[SevenNet-l3i5 (machine-learned potential)] PbCl2 in P21/m, +1% biaxial strain in the (100) plane (remark: without LO-TO splitting): highest phonon wavenumber at q = 0 (without LO–TO splitting) = 179 cm⁻¹
[DFT-LDA] CaCuO2 in P4/mmm, No. 123, +1.5% uniaxial strain along [110]: volume = 11.1 A^3/atom
[r2SCAN meta-GGA] NiAu3In8 in Pm-3m: volume = 22.5 A^3/atom
[PET-OMat-S (machine-learned potential)] ZnHfN2 in I41/amd, No. 141: G_VRH = 89.92 GPa, polycrystalline Young's modulus (Hill) = 231.2 GPa, elastic tensor component C11 = 373.9 GPa, elastic tensor component C12 = 190.7 GPa, elastic tensor component C13 = 136.5 GPa, elastic tensor component C33 = 158.0 GPa
[DFT-LDA] Ba3InO in Pm-3m, No. 221: Poisson's ratio νH in the Hill approximation = 0.291, vL (polycrystal) = 3.398 km/s, isotropic aggregate VS = 1.845 km/s, θD from the mean sound velocity = 195.0 K
[GGA-PBEsol] CaYCd2 in Fm-3m: room-temperature resistivity = 20.8 micro-ohm cm
[HISS+SOC] beta-YAl3 in R-3m: density of states within about 0.4 eV of the Fermi energy = 0.279 states/eV per atom
[LDA+SOC] Co2Pt2CuAl in P4mm, No. 99: magnetic moment per atom = 0.51 μB per atom
[optB88-vdW] Sr2PdCu in R3m, No. 160: volume = 31.2 A^3/atom
[GGA-PBEsol] YGaF6 in Fm-3m: bulk modulus K = 95 GPa
[r2SCAN meta-GGA] Zr2InN MAX phase, -0.75% biaxial strain in the (0001) plane: lattice parameter along the a axis = 3.267 Å, unit cell dimension c = 14.99 Å, ρ_calc = 7.461 g/cm³, average nearest-neighbor distance = 2.482 Å, minimum distance from N to its nearest neighbors = 2.269 Å, longest N–neighbour distance in the first coordination sphere = 2.269 Å [experiment: unstrained Zr2InN (MAX phase, P63/mmc): a = 3.27, c = 14.83 Å; unstrained Zr2InN (P63/mmc): density = 7.53 g/cm³ (theoretical density from lattice parameters)]
[GGA-PBEsol] AgCuPS4 in I-4, No. 82, -4.5% biaxial strain in the (001) plane, other dimensions held: density of states within about 0.2 eV of the Fermi energy = 0.744 states/eV per atom, elastic strain energy = 24.07 meV/atom, average in-plane stress (tensile positive) = -4.212 GPa
[rVV10] Pt3Se4S2 in C2/m, No. 12: ΔEf = -0.39 eV per atom
[GGA-PBEsol] CeSH in P63/mmc, No. 194: lattice parameter along the a axis = 3.881 Å, unit cell dimension c = 7.297 Å, ρ_calc = 6.042 g/cm³, average nearest-neighbor distance = 2.457 Å
[HSE06 hybrid DFT] Sc2Co2RuIr in C2/m, No. 12 (remark: doubtful: the reference from which the result counts may be unsound): E_mix (ref. Sc2Ru3Ir and Sc2Co3Ir, both R-3m) = -380.3 meV/atom
[r2SCAN+D3(BJ)] N3Cl in Cmc21, No. 36, at 2 GPa: volume = 14.9 A^3/atom